Simulation summary

| crystal | system | functional | remark | minimum interatomic distance between O of the adsorbed molecule and Hf of the substrate surface [Å] | minimum interatomic distance between H of the adsorbed molecule and O of the substrate surface [Å] | net QTAIM (Bader) charge of the adsorbed species [e] |
|---|---|---|---|---|---|---|
| amorphous HfO2 with 6.7 OH/nm² | H2O adsorbed on a full inhibitor layer of pivalic acid (bound by tBuCOOH + OH* → C5H9O2* + H2O; 3.3 per nm²), A = 1.19 nm² per cell | r²SCAN+rVV10 | one patch of a glass that a learned potential made | 2.34 | 1.87 | 0.02 |